- ordered SrTe₀.₅Se₀.₅ (space group R-3m), rubidium at the strontium position (Rb_Sr): the study of a defect (r²SCAN, against HSE06's band edges, with one trapped carrier's self-interaction removed) E_f(defect) at E_F = (E_V + E_C)/2 for the most favorable chemical potentials 0.29 eV
- HgInAlTe₄ (space group I-4), hydrogen interstitial defect (Hᵢ): the study of a defect (r²SCAN, against HSE06's band edges) E_f(defect) at E_F = (E_V + E_C)/2 for the most favorable chemical potentials 1.52 eV
- BaSnS2 (space group P21/c), In on Sn's site: the study of a defect (r²SCAN, against HSE06's band edges) E_f(defect) at E_F = (E_V + E_C)/2 for the most favorable chemical potentials 0.71 eV
- ordered Cd₀.₂₅Zn₀.₇₅S (space group Pmn2₁), phosphorus at the sulfur position (P_S): the study of a defect (r²SCAN+rVV10, against HSE06's band edges, with one trapped carrier's self-interaction removed) E_f(defect) at E_F = (E_V + E_C)/2 for the most favorable chemical potentials 0.83 eV